Computed values

## PtPb4 in P4/nbm, No. 125
DFT (r2SCAN) results
R at λ = 450 nm: 61 %
R at λ = 550 nm: 62 %
R at λ = 633 nm: 71 %
R at λ = 650 nm: 72 %

## V4Mo2Al3 in C2/m, No. 12
DFT (r2SCAN) results
electron occupation of the 3d subshell per vanadium atom: 3.9
occupied V 3d band center relative to the Fermi level: -1.47 eV
electron occupation of the 4d subshell per molybdenum atom: 5.4
occupied Mo 4d band center relative to the Fermi level: -2.25 eV
electron occupation of the 3p subshell per aluminum atom: 2.3
occupied Al 3p band center relative to the Fermi level: -2.98 eV

## BaPt2O6 in P-31m, No. 162
DFT (r2SCAN) results
modulus of the oxygen nuclear quadrupole coupling e²Qq/h: 6.45 MHz
maximum oxygen nuclear quadrupole resonance (NQR) frequency: 1.81 MHz

## RbGd2Ag3Te5 in Cmcm, No. 63
r2SCAN+rVV10 results
energy offset ΔE to the next same-spin valence band: 0.00 eV

## Ba3Cu2As4 in C2/m, No. 12
r2SCAN+rVV10 results
volume per atom: 26.2 Å^3/atom

## YMg5Ag6 in P2/m, No. 10
DFT (r2SCAN) results
compression modulus: 69 GPa

## V3Ru4Cu in R-3m, No. 166
DFT (r2SCAN) results
average QTAIM charge of V: 1.17 e
average QTAIM charge of Ru: -0.86 e
average QTAIM charge of Cu: -0.08 e

## HfTi5C3 in C2/m, No. 12
DFT (r2SCAN) results
electronic density of states at the Fermi level N(EF): 0.60 per eV per atom

## RbHgAsSe3 in P2_1/m, No. 11
r2SCAN+rVV10 results
average Bader volume of Rb: 28.0 Å3
average Bader volume of Hg: 23.9 Å3
average Bader volume of As: 18.6 Å3
average Bader volume of Se: 32.9 Å3

## LaCuSn in P6_3/mmc, No. 194
DFT (r2SCAN) results
5d-projected local density of states at the Fermi level per eV per lanthanum atom: 0.31
4f-projected local density of states at the Fermi level per eV per lanthanum atom: 0.024
3d-projected local density of states at the Fermi level per eV per copper atom: 0.043
5s-projected local density of states at the Fermi level per eV per tin atom: 0.003
5p-projected local density of states at the Fermi level per eV per tin atom: 0.087

## Hf3Rh5 in Pbam
DFT (r2SCAN) results
plasma energy ħω_p: 3.01 eV
rms electron group velocity at EF: 3.72 ×10⁵ m/s
product of electrical resistivity ρ and carrier mean free path λ: 23.0 ×10⁻¹⁶ Ω m²
smallest intraband plasma frequency: 2.74 eV
ħω_p (max): 3.14 eV
product of bulk resistivity and mean free path (ρ0λ) along the optimal axis: 20.7 ×10⁻¹⁶ Ω m²

## Rh5Zn2GeB2 in P4/mbm, No. 127
DFT (r2SCAN) results
shear modulus of elasticity: 86.0 GPa
Young's modulus (Y): 229 GPa
Poisson's coefficient ν: 0.33
mass density: 9.94 g/cm3
modulus of hydrostatic compression: 226 GPa
universal anisotropic index: 0.21

## Ca2AgIn7 in P-4m2, No. 115
DFT (r2SCAN) results
imaginary part of the interband dielectric function at 3 eV: 14
imaginary part of the interband dielectric function at 5 eV: 3.6

## V2PTe2 in R-3m, No. 166
r2SCAN+rVV10 results
tellurium electric field gradient (Vzz): -21.1 ×10²¹ V/m²
EFG asymmetry (Te): 0.17

## Ti2Co2Pd in P4/mbm, No. 127
DFT (r2SCAN) results
remark: metallic, and in good metals electrons carry most of the heat
B/G: 2.32
longitudinal sound velocity: 5.78 km s⁻¹
transverse speed of sound: 3.03 km s⁻¹
average sound velocity: 3.39 km s⁻¹
Debye temperature (ΘD): 423 K
amorphous limit of the lattice thermal conductivity: 1.2 W/(m·K)

## Dy5NiPb3 in P6_3/mcm, No. 193
DFT (r2SCAN) results
5d-projected local density of states at the Fermi level per eV per dysprosium atom: 1.02
3d-projected local density of states at the Fermi level per eV per nickel atom: 0.42
6s-projected local density of states at the Fermi level per eV per lead atom: 0.017
6p-projected local density of states at the Fermi level per eV per lead atom: 0.22